Simulation summary

When a N dopant on a P site in ordered InAs0.25P0.75 (P-43m) (an ordered alloy) is calculated with r²SCAN+rVV10, the Bader charge of the N atom in charge state 0 is -1.44 e.
We ran r²SCAN on a N dopant on an O site in tetragonal PTO (on the 2c site with 2 Ti neighbours at a mean 1.97 Å) (remark: this charge state isn't settled) and found that its Bader charge of the N atom in charge state +3 is -0.22 e.
We ran r²SCAN on a N dopant on an O site in baddeleyite (zirconium dioxide) (on the 4e site with 3 Zr + 1 O neighbours at a mean 2.21 Å) (remark: this charge state isn't settled) and found that its Bader charge of the N atom in charge state +3 is -0.27 e.
When interstitial N in alpha-TeO2 (P41212) is calculated with r²SCAN (remark: this charge state isn't settled), the Bader charge of the N atom in charge state +3 is 0.53 e, the Bader charge of the N atom in charge state 0 is -0.43 e and the Bader charge of the N atom in charge state -3 is -1.48 e.
We ran HSE on N on O's site in a stack of orthorhombic Hf0.5Zr0.5O2 between W(001) electrodes with 6.0 more O per nm² (in the electrode's outer plane at interface 1, at a site bonded to 1 W + 2 Zr, 7.5×10¹³ per cm²) (remark: one site in one model; the defect moves or rebonds away from this site; includes another atom's leaving its site) and found that its Bader effective charge of the N atom (negative = electrons gained) is -1.52 e.
When interstitial N in alpha-GeSe (Pnma) is calculated with r²SCAN+rVV10, the Bader charge of the N atom in charge state +1 is -1.29 e, the Bader charge of the N atom in charge state -1 is -1.39 e and the Bader charge of the N atom in charge state -3 is -1.59 e.
When a neutral N atom on C's site in 4H-SiC (11-20) surface with all dangling bonds capped by H (1.07 nm² cell) is calculated with r²SCAN+rVV10 (remark: includes a rearrangement of the surface), the Bader charge of the N atom (in the second atomic layer) is -2.37 e.
When a neutral N atom on P's site in clean InP(001)-(2×4) in the mixed-dimer model (2.77 nm² cell) is calculated with r²SCAN+rVV10, the Bader charge of the N atom (in the third atomic layer) is -1.47 e, the Bader charge of the N atom (in the fifth atomic layer) is -1.46 e and the Bader charge of the N atom (in the seventh atomic layer) is -1.46 e.
When interstitial N in a metal/insulator/metal stack of amorphous SiO2 between Mo(110) electrodes, with 1.8 more O per nm² (in the electrode's outer plane at interface 1, 8.9×10¹³ per cm²) is calculated with GGA-PBEsol (remark: one site in one model), the Bader effective charge of the N atom (negative = electrons gained) is -1.34 e.
When interstitial N in 4H-silicon carbide (P6_3mc) is calculated with r²SCAN (remark: this charge state isn't settled), the Bader charge of the N atom in charge state +1 is -1.97 e.
We ran r²SCAN on interstitial N in MgAl2O4 spinel (Fd-3m) and found that its Bader charge of the N atom in charge state +3 is 0.35 e, its Bader charge of the N atom in charge state +1 is -0.36 e, its Bader charge of the N atom in charge state 0 is -0.89 e, its Bader charge of the N atom in charge state -1 is -1.43 e and its Bader charge of the N atom in charge state -3 is -2.44 e.
We ran r²SCAN+rVV10 on a N dopant on an As site in zincblende indium(III) arsenide and found that its Bader charge of the N atom in charge state 0 is -1.42 e.
When interstitial N in Pb2ZrTiO6 (R3m) is calculated with r²SCAN (remark: the guest may have taken a host atom's site), the Bader charge of the N atom in charge state -3 is -1.51 e.
We ran r²SCAN on a N dopant on a F site in alpha-aluminium fluoride (R-3c) (remark: this charge state isn't settled) and found that its Bader charge of the N atom in charge state +3 is 0.67 e, its Bader charge of the N atom in charge state +1 is -0.12 e, its Bader charge of the N atom in charge state 0 is -0.85 e, its Bader charge of the N atom in charge state -1 is -1.60 e and its Bader charge of the N atom in charge state -2 is -2.30 e.
When interstitial N in zincblende gallium antimonide (F-43m) is calculated with r²SCAN+rVV10, the Bader charge of the N atom in charge state -1 is -1.48 e.
When interstitial N in indium gallium zinc oxide (R3m) is calculated with r²SCAN, the Bader charge of the N atom in charge state +3 is 0.48 e, the Bader charge of the N atom in charge state +2 is 0.16 e, the Bader charge of the N atom in charge state +1 is -0.15 e and the Bader charge of the N atom in charge state 0 is -0.51 e.